DFT results

crystal; space group; case; method; remark; result
ZrCoBC; -; (100)-oriented slab, thickness t ≈ 10 Å (ordered-cell indices), Pt substitution at the outermost Co sites; PBEsol+DMFT; -; "largest lasting moment of a d shell in the paramagnet 0.105 μB; largest instantaneous moment of a d shell 1.409 μB; mass enhancement of the quasiparticles 1.102"
Fe₂GaSi; P4/mmm, #123; -; PBEsol+DMFT; -; "largest lasting moment of a d shell in the paramagnet 0.233 μB; largest instantaneous moment of a d shell 1.630 μB"
HfTiSi₂; C2, #5; -; PBEsol+DMFT; -; "largest lasting moment of a d shell in the paramagnet 0.103 μB; largest instantaneous moment of a d shell 1.625 μB; mass enhancement of the quasiparticles 1.095"
rutile VO2; P42/mnm; -; PBEsol+DMFT; -; "largest lasting moment of a d shell in the paramagnet 0.646 μB; largest instantaneous moment of a d shell 1.573 μB"
AgMnSnSe4; Imma; neutral Se vacancy (next to 1 Ag, 1 Mn and 2 Sn), 28-atom cell; PBEsol+DMFT; -; "largest lasting moment of a d shell in the paramagnet 4.004 μB; largest instantaneous moment of a d shell 4.109 μB"
Sr2V2O7; -; (110) film, about 12 Å thick (on the ordered crystal's own axes), with S for the outermost O; PBEsol+DMFT; -; "largest lasting moment of a d shell in the paramagnet 0.000 μB; largest instantaneous moment of a d shell 1.526 μB"
AlB2-type manganese diboride; -; -; PBEsol+DMFT; -; "largest lasting moment of a d shell in the paramagnet 1.816 μB; largest instantaneous moment of a d shell 2.501 μB"
ScCo₂Zn; Cmcm, #63; -; PBEsol+DMFT; -; "largest lasting moment of a d shell in the paramagnet 0.233 μB; largest instantaneous moment of a d shell 1.375 μB; mass enhancement of the quasiparticles 1.498"
MgZn₂O₃; Amm2, #38; Fe_Zn (site 3 of 4), 1-in-8 replacement; PBEsol+DMFT; -; "largest lasting moment of a d shell in the paramagnet 3.843 μB; largest instantaneous moment of a d shell 3.863 μB"
MnHfAs₂; P-3m1, #164; P_As (next to 6 Hf), 25% P-doped; PBEsol+DMFT; -; "largest lasting moment of a d shell in the paramagnet 3.046 μB; largest instantaneous moment of a d shell 3.305 μB"
YRh4NiGa2; P4/mmm; -; PBEsol+DMFT; -; "largest lasting moment of a d shell in the paramagnet 0.648 μB; largest instantaneous moment of a d shell 1.190 μB"
BaFeRhP2; I-4m2; -; PBEsol+DMFT; -; "largest lasting moment of a d shell in the paramagnet 0.179 μB; largest instantaneous moment of a d shell 1.752 μB; mass enhancement of the quasiparticles 1.214"
MoAg₃S₄; Fmm2, #42; -; PBEsol+DMFT; -; "largest lasting moment of a d shell in the paramagnet 0.501 μB; largest instantaneous moment of a d shell 1.814 μB; mass enhancement of the quasiparticles 1.325"
ScMnFe₄; F-43m, #216; -; PBEsol+DMFT; -; "largest lasting moment of a d shell in the paramagnet 3.713 μB; largest instantaneous moment of a d shell 3.837 μB"
Ta₂Mn₃Ge; P6₃/mmc, #194; neutral Vac_Ge, 36-site supercell; PBEsol+DMFT; -; "largest lasting moment of a d shell in the paramagnet 1.212 μB; largest instantaneous moment of a d shell 2.345 μB"
Y2MnS4; Fd-3m; -; PBEsol+DMFT; -; "largest lasting moment of a d shell in the paramagnet 4.745 μB; largest instantaneous moment of a d shell 4.772 μB"
MnIr3Al2; P-3m1; (10-10) surface, 11.0 Å film; PBEsol+DMFT; -; "largest lasting moment of a d shell in the paramagnet 3.579 μB; largest instantaneous moment of a d shell 3.743 μB"
triclinic CuWO4; P-1; Ti substituting for Cu, 1 in 4; PBEsol+DMFT; not the ground state; "largest lasting moment of a d shell in the paramagnet 0.929 μB; largest instantaneous moment of a d shell 0.994 μB"
triiron aluminide; Fm-3m, #225; Ru_Fe (next to 8 Fe), 1-in-24 replacement; PBEsol+DMFT; -; "largest lasting moment of a d shell in the paramagnet 2.292 μB; largest instantaneous moment of a d shell 2.595 μB"
hexagonal cadmium selenide; -; Ti_Cd, 12.5% Ti-doped; PBEsol+DMFT; -; "largest lasting moment of a d shell in the paramagnet 1.940 μB; largest instantaneous moment of a d shell 2.118 μB"
davemaoite (calcium metasilicate); Pm-3m, #221; Co_Ca, 12.5% Co-doped; PBEsol+DMFT; -; "largest lasting moment of a d shell in the paramagnet 2.944 μB; largest instantaneous moment of a d shell 2.953 μB"
TaCo4Al3; I4/mmm; -; PBEsol+DMFT; -; "largest lasting moment of a d shell in the paramagnet 0.335 μB; largest instantaneous moment of a d shell 1.389 μB; mass enhancement of the quasiparticles 1.629"
V₄SnC₂Se; P-6m2, #187; -; PBEsol+DMFT; -; "largest lasting moment of a d shell in the paramagnet 0.226 μB; largest instantaneous moment of a d shell 1.826 μB; mass enhancement of the quasiparticles 1.286"
Nb₂RhAu₂; Immm, #71; -; PBEsol+DMFT; -; "largest lasting moment of a d shell in the paramagnet 0.171 μB; largest instantaneous moment of a d shell 1.750 μB; mass enhancement of the quasiparticles 1.131"
ZrCoGa; P-62m, #189; -; PBEsol+DMFT; -; "largest lasting moment of a d shell in the paramagnet 0.255 μB; largest instantaneous moment of a d shell 1.441 μB; mass enhancement of the quasiparticles 1.265"
1T-palladium diselenide; P-3m1, #164; -; PBEsol+DMFT; -; "largest lasting moment of a d shell in the paramagnet 0.044 μB; largest instantaneous moment of a d shell 0.953 μB; mass enhancement of the quasiparticles 1.034"
Co₃PtNi₃(0001); P6₃/m, #176; film thickness 4.1 Å; PBEsol+DMFT; -; "largest lasting moment of a d shell in the paramagnet 1.553 μB; largest instantaneous moment of a d shell 1.866 μB; mass enhancement of the quasiparticles 4.002"
nickel tantalate(001); P4₂/mnm, #136; film thickness 4.5 Å; PBEsol+DMFT; -; "largest lasting moment of a d shell in the paramagnet 1.934 μB; largest instantaneous moment of a d shell 1.954 μB"
SrNi2Ge; P63/mmc; -; PBEsol+DMFT; -; "largest lasting moment of a d shell in the paramagnet 0.064 μB; largest instantaneous moment of a d shell 0.943 μB"
Ti₂MnFePt₂Ga₂; P-4m2, #115; substitutional vanadium on the Mn site, 1-in-4 replacement; PBEsol+DMFT; -; "largest lasting moment of a d shell in the paramagnet 1.817 μB; largest instantaneous moment of a d shell 2.452 μB"
Pd₂Ni₅; R-3m, #166; -; PBEsol+DMFT; -; "largest lasting moment of a d shell in the paramagnet 0.474 μB; largest instantaneous moment of a d shell 1.054 μB"
Na₂ScCrSe₄; P2/m, #10; -; PBEsol+DMFT; -; "largest lasting moment of a d shell in the paramagnet 3.299 μB; largest instantaneous moment of a d shell 3.490 μB"